According to harmonic transition-state theory on rev-vdW-DF2, the reaction CH3NCH* → CH3N* + CH* on Si-terminated TiSi(210) (axes b < c < a) (remark: this method missed its lab check on barriers) has a 200 °C forward rate constant, log10(k/s⁻¹) of 5.3, a 300 °C forward rate constant, log10(k/s⁻¹) of 6.7, a 400 °C forward rate constant, log10(k/s⁻¹) of 7.8 and a log10 of the reverse rate coefficient in s⁻¹ per surface site at 300 °C, for unit coverages of the reacting species of -1.6.

According to harmonic transition-state theory on optB88-vdW//rev-vdW-DF2, Co(CH<sub>2</sub>CHCH<sub>2</sub>)(CO)<sub>2</sub>* → Co(CO)<sub>2</sub>* + CH<sub>2</sub>CHCH<sub>2</sub>* on Co/Si-terminated CoSi(100) (remark: the same calculation in rev-vdW-DF2 missed its lab check on barriers) has a 200 °C forward rate constant, log10(k/s⁻¹) of 6.6, a 300 °C forward rate constant, log10(k/s⁻¹) of 7.8, a 400 °C forward rate constant, log10(k/s⁻¹) of 8.6 and a log10 of the reverse rate coefficient in s⁻¹ per surface site at 300 °C, for unit coverages of the reacting species of 4.5.

At the harmonic transition-state theory on rev-vdW-DF2 level, splitting of chemisorbed SiBr<sub>3</sub>Cl into adsorbed SiBr<sub>3</sub> and a chlorine adatom on Si-terminated WSi<sub>2</sub>(112) with the tetragonal structure (remark: this method missed its lab check on barriers) shows a 200 °C forward rate constant, log10(k/s⁻¹) of 7.2, a 300 °C forward rate constant, log10(k/s⁻¹) of 8.3, a 400 °C forward rate constant, log10(k/s⁻¹) of 9.1, a log10 of the reverse rate coefficient in s⁻¹ per surface site at 300 °C, for unit coverages of the reacting species of -6.0 and a base-10 logarithm of the reactive sticking coefficient at 300 °C of -4.5.

At the harmonic transition-state theory on optB88-vdW//rev-vdW-DF2 level, the reaction CCH2CH2CCCH2CHC* → CCH2CH2C* + CCH2CHC* on Ir(211) (remark: the same calculation in rev-vdW-DF2 missed its lab check on barriers) shows a 200 °C forward rate constant, log10(k/s⁻¹) of -2.0, a 300 °C forward rate constant, log10(k/s⁻¹) of 0.6, a 400 °C forward rate constant, log10(k/s⁻¹) of 2.4 and a log10 of the reverse rate coefficient in s⁻¹ per surface site at 300 °C, for unit coverages of the reacting species of -2.4.

At the harmonic transition-state theory on r²SCAN+rVV10//rev-vdW-DF2 level, the ring opening of adsorbed cyclo[C(CH)CCCHCH] to adsorbed CHCCHCHCC on the Si-terminated (011) surface of PtSi (lattice parameters b < a < c) (remark: the same calculation in rev-vdW-DF2 missed its lab check on barriers) shows a 200 °C forward rate constant, log10(k/s⁻¹) of -14.4, a 300 °C forward rate constant, log10(k/s⁻¹) of -9.4, a 400 °C forward rate constant, log10(k/s⁻¹) of -5.8 and a decadic logarithm of the backward rate coefficient in s⁻¹ at 300 °C of -5.8.

At the harmonic transition-state theory on RPBE//rev-vdW-DF2 level, the reaction Ru(dmbd)(CO)3* + O* → Ru(dmbd)(CO)2* + CO2* on Ru(0001) precovered with 7.5 O per nm² (1.59 nm² cell, dmbd: 2,3-dimethylbutadiene) (remark: an adsorbed state may be short-lived; the barrier may be too high, as the path starts above the reactants' lowest state; only an estimate, as no saddle converged; may be too fast, as any rise to the separated fragments isn't counted) shows a log10(k<sub>f</sub>/s⁻¹) at 200 °C, per site at unit coverages of -13.2, a log10(k<sub>f</sub>/s⁻¹) at 300 °C, per site at unit coverages of -8.4 and a log10(k<sub>f</sub>/s⁻¹) at 400 °C, per site at unit coverages of -5.1.

According to harmonic transition-state theory on rev-vdW-DF2, MoI<sub>4</sub>* + H* → MoI<sub>3</sub>* + HI* on Si-terminated tetragonal MoSi<sub>2</sub>(112) (remark: this method missed its lab check on barriers; close to its periodic image, so may depend on the cell's size; further bonds break past the saddle) has a log10(k<sub>f</sub>/s⁻¹) at 200 °C, per site at unit coverages of -4.1, a log10(k<sub>f</sub>/s⁻¹) at 300 °C, per site at unit coverages of -1.1, a log10(k<sub>f</sub>/s⁻¹) at 400 °C, per site at unit coverages of 1.0 and a log10 of the reverse rate coefficient in s⁻¹ per surface site at 300 °C, for unit coverages of the reacting species of -3.3.

According to harmonic transition-state theory on r²SCAN+rVV10//rev-vdW-DF2, MoNF* → MoF* + N* on the Mo/N-terminated β-Mo<sub>2</sub>N(001) surface (remark: the same calculation in rev-vdW-DF2 missed its lab check on barriers; the surface itself rearranges) has a 200 °C forward rate constant, log10(k/s⁻¹) of 1.9, a 300 °C forward rate constant, log10(k/s⁻¹) of 3.8, a 400 °C forward rate constant, log10(k/s⁻¹) of 5.2 and a log10 of the reverse rate coefficient in s⁻¹ per surface site at 300 °C, for unit coverages of the reacting species of 6.5.